Calculated properties

We ran PBEsol+D3(BJ) on the (010) face of Cd4HgS4Se (Imm2) (film thickness 6.3 Å) and found that its CBM depth below vacuum is 3.94 eV.
When Zn substituting for Na in RbNaS (P4/nmm) (1 in 8) is calculated with WC (remark: doubtful), the net spin magnetic moment per cell is 0.077 Bohr magnetons and the highest spin magnetic moment among all atomic sites is 0.009 Bohr magnetons.
When Sb substituting for Ge (next to 1 S) in SnGe3S2Te2 (Pm) (1 in 12) is calculated with PET-OMAD-S (machine-learned potential), the substitution energy E_sub is 0.44 eV.
When Mg2Hg3Zn2SbTe6 (P1) (close dopant pair) is calculated with hybrid DFT (HSE06) (remark: doubtful: it includes the strain energy of another functional's geometry), the pair interaction energy (negative = attractive) is -0.351 eV.
We ran SevenNet-0 (machine-learned potential) on La substituting for Sc (14-fold site) in Sc3Se (Pnma) (1 in 24) and found that its substitution energy E_sub is 0.52 eV.
When the (11-20) face of Co3Cu (R-3m) (film thickness 7.4 Å) is calculated with r2SCAN+rVV10, the net spin moment is 1.39 Bohr magnetons per atom.
We ran r2SCAN+rVV10 on a N substitutional on C (N_C) in Pb2CGe (R3m) (doped with 25% nitrogen) and found that its density of states within about 0.4 eV of the Fermi energy is 0.300 states/eV per atom.
When Cs2NaCrF6 (Fm-3m) is calculated with DFT (r2SCAN), the highest spin magnetic moment among all atomic sites is 2.562 Bohr magnetons.